Computed values

| crystal | system | theory | remark | distance between the attacked Zr and the leaving O [angstrom] | interatomic distance from the attacked Zr center to the attacking H of the reacting molecule [angstrom] | H–H separation between the attacking and transferring atoms of the molecule [angstrom] | O(leaving)–H(transferred) distance [angstrom] |
|---|---|---|---|---|---|---|---|
| glassy Zr$_2$Al$_2$O$_7$ | reaction Zr-O + H2 → Zr-H + H-O of one molecule with one Zr-O bond, representative Zr–O bond of 2.21 Å, attacked Zr 7-coordinated by O, leaving O bonded to 2 Al and 1 Zr at 97° and 139° to the bond, product state | r2SCAN+rVV10 | a learned potential made the glass; other bonds change too; the attacked bond doesn't fully break | 2.35 | 1.97 | 3.42 | 0.98 |